With r²SCAN+SOC, we obtain for orthorhombic N4NbTa2Ti [Pmm2] (on the lattice of Ta2NbVN4) a near-Fermi-level density of states (DOS, window half-width ≈ 0.2 eV) of 0.437 states/eV per atom.

With PBEsol+SOC, we obtain for TiPtIn [P63/mmc] a near-Fermi-level density of states (DOS, window half-width ≈ 0.2 eV) of 0.695 states/eV per atom.

With LDA, we obtain for orthorhombic Au2CaGa4Y [Amm2] a near-Fermi-level density of states (DOS, window half-width ≈ 0.2 eV) of 0.253 states/eV per atom.

With PBEsol, we obtain for tetragonal AlRh2Ti [P4/mmm] a near-Fermi-level density of states (DOS, window half-width ≈ 0.2 eV) of 0.753 states/eV per atom, an average Fermi velocity of 3.054 10⁵ m/s, a Drude plasma energy ħω_p averaged over directions of 4.078 eV, an ab-plane unscreened plasma frequency of 4.650 eV, an intraband plasma frequency ωp (E ∥ c) of 2.577 eV and a directionally averaged resistivity–mean free path product of 11.23 10⁻¹⁶ Ω m².

Calculations on orthorhombic Mo3NbTi2 [Amm2] with HSE06 yield a near-Fermi-level density of states (DOS, window half-width ≈ 0.2 eV) of 0.904 states/eV per atom.

With LDA, we obtain for tetragonal Ir3Li [P4/mmm] (remark: doubtful) a near-Fermi-level density of states (DOS, window half-width ≈ 0.2 eV) of 0.675 states/eV per atom.

Calculations on PbCdSn2Sb4 [I-4] (-0.8% biaxial strain in the (001) plane) with PBEsol yield a near-Fermi-level density of states (DOS, window half-width ≈ 0.2 eV) of 0.445 states/eV per atom, an E(ε) − E(0) of 0.431 meV atom⁻¹ and an average in-plane stress (tensile positive) of -0.218 GPa.

With OFR2, we obtain for W2SiGe [P2/m] a near-Fermi-level density of states (DOS, window half-width ≈ 0.2 eV) of 0.636 states/eV per atom and an average Fermi velocity of 6.686 10⁵ m/s.

Calculations on orthorhombic CGe2Si [Pmm2] (-1.5% biaxial strain in the (001) plane) with r2SCAN yield a near-Fermi-level density of states (DOS, window half-width ≈ 0.2 eV) of 0.212 states/eV per atom, an average Fermi velocity of 9.674 10⁵ m/s, a Drude plasma energy ħω_p averaged over directions of 6.028 eV and a directionally averaged resistivity–mean free path product of 14.35 10⁻¹⁶ Ω m².

With HSE06+D3(BJ), we obtain for ZrTe2 [R-3m] (-2.4% uniaxial strain along [11-20]) a near-Fermi-level density of states (DOS, window half-width ≈ 0.2 eV) of 0.223 states/eV per atom, an average Fermi velocity of 6.259 10⁵ m/s, an E(ε) − E(0) of 3.626 meV atom⁻¹ and a uniaxial normal stress (compression negative) of -1.592 GPa.

Calculations on Mo3AsP2 [P-6m2] (on the lattice of Ta3AsP2) with PBEsol yield a near-Fermi-level density of states (DOS, window half-width ≈ 0.2 eV) of 0.492 states/eV per atom, a Drude plasma energy ħω_p averaged over directions of 4.942 eV, an ab-plane unscreened plasma frequency of 4.657 eV, an intraband plasma frequency ωp (E ∥ c) of 5.468 eV, a directionally averaged resistivity–mean free path product of 11.72 10⁻¹⁶ Ω m² and an in-plane ρλ product of 12.90 10⁻¹⁶ Ω m².

With HSE06, we obtain for hexagonal Al3Ir2RhZr3 [P-62m] a near-Fermi-level density of states (DOS, window half-width ≈ 0.2 eV) of 0.419 states/eV per atom.

Calculations on LaCuPdAu [Pmmm] with r2SCAN yield a near-Fermi-level density of states (DOS, window half-width ≈ 0.2 eV) of 0.548 states/eV per atom, an average Fermi velocity of 4.714 10⁵ m/s, a Drude plasma energy ħω_p averaged over directions of 4.934 eV and a directionally averaged resistivity–mean free path product of 13.97 10⁻¹⁶ Ω m².

Calculations on hexagonal AlSi3Sr2 [P-6m2] (on the lattice of Sr2Ga3Al) with r²SCAN+SOC (remark: doubtful) yield a near-Fermi-level density of states (DOS, window half-width ≈ 0.2 eV) of 0.449 states/eV per atom.

With TM, we obtain for tetragonal In2SbSe [P4/mmm] a near-Fermi-level density of states (DOS, window half-width ≈ 0.2 eV) of 0.311 states/eV per atom.

Calculations on hexagonal Ag5Sr [P6/mmm] (+3% biaxial strain in the (11-20) plane, other dimensions held) with HSE06 yield a near-Fermi-level density of states (DOS, window half-width ≈ 0.2 eV) of 0.331 states/eV per atom, an E(ε) − E(0) of 15.54 meV atom⁻¹ and an average in-plane stress (tensile positive) of 3.396 GPa.